According to rVV10, HfTi2SSe5 [P3m1] has a volume of 23 Å³/atom.